Crystal, Space group, Theory, Remark, Energy relative to the composition-weighted average of W3MoO12 and Te3MoO12 in their P4/mmm forms [meV/atom]
MoO12Te2W, "P4/mmm, No. 123", PBEsol, doubtful: the cell and its end members may not have kept one structure, -28.61